First-principles data

* ZrRu2Si (Fm-3m), -3% uniaxial strain along [001], other dimensions held: LC-ωPBE calculated band gap 4.90 eV
* hexagonal In₃Ni₂ZnMg₃ (P-62m, no. 189): optB88-vdW calculated band gap 0.00 eV
* wurtz-stannite ZnCu₂SiS₄, -1.5% biaxial strain in the (001) plane: r2SCAN calculated band gap 1.90 eV [experimental value: unstrained ZnCu2SiS4 (wurtz-stannite, Pmn21): band gap = 3.1 eV (indirect, E parallel to c, extrapolated to 0 K)]
* tetragonal ReK₂RbO₄ (I-4, no. 82), at 15 GPa: TASK calculated band gap 3.07 eV